DFT results

LAK run on cubic perovskite SrTaO3 (space group Pm-3m), neutral Sr-on-Ta antisite, 40-atom cell, from the pure elements (remark: doubtful: it includes the strain energy of another functional's geometry) finished: energy of formation = 1.58 eV
DFT (PBEsol) run on AlCu (space group R-3m), neutral Cu-site vacancy, supercell size: 32 atoms, chemical potential limit: Al-rich finished: energy of formation = 0.75 eV
optB86b-vdW run on rock salt hafnium nitride, neutral native N interstitial, supercell size: 32 atoms, chemical potential limit: N-rich (remark: doubtful: it includes the strain energy of another functional's geometry) finished: energy of formation = 2.34 eV
r2SCAN meta-GGA run on B-type Sc2O3 (space group C2/m), neutral Sc vacancy (site 1 of 3), 30-atom cell, O-rich (remark: doubtful: it includes the strain energy of another functional's geometry) finished: energy of formation = 4.12 eV